Formula; Space group; Case; Theory; Remark; Result
4H-silicon carbide; P63mc; Ni substituting for Si, h configuration on the Si sublattice, M(q = 0) = 2 μ_B, M(q = -1) = 3 μ_B; HISS; this method missed its lab check; "E(0/-) - E_VBM 0.98 eV; E_CBM - E(0/-) 2.71 eV"
monoclinic hafnium dioxide; -; O–O complex (O(i)–O(i)), minimum-energy configuration at every charge state; DD-r2SCAN; not checked against measurements; "E(2+/+) - E_VBM 1.45 eV; pressure dependence of the (+2/+1) level above EV, d(ET − EV)/dP 6 meV/GPa; pressure coefficient of the (+2/+1) transition level relative to the conduction band, as depth below the CBM 2 meV/GPa"